Calculated properties

Crystal, Symmetry, Theory, Result
C₃HfTa₂, P3̄m1, DFT-PBEsol, elastic stiffness constant C33 563.8 GPa; elastic stiffness constant C44 259.7 GPa; intraband plasma frequency ω_p (isotropic average) 6.188 eV; intraband plasma frequency ω_p (E ∥ ab) 6.225 eV; intraband plasma frequency ω_p (E ∥ c) 6.114 eV; direction-averaged ρλ 10.57 10⁻¹⁶ Ω m²
NbAsP, Cm, DFT-PBEsol, cell volume per atom 16.7 Å³ per atom